Simulation summary

O at the Σ13 (510)[001] symmetric tilt grain boundary in fcc Cu, substituting on the most compressed Cu site, one solute atom per 0.98 nm² by r2SCAN meta-GGA (remark: this method missed its lab check) → solute trapping energy relative to an interstitial site in bulk Cu, negative if trapped -0.80 eV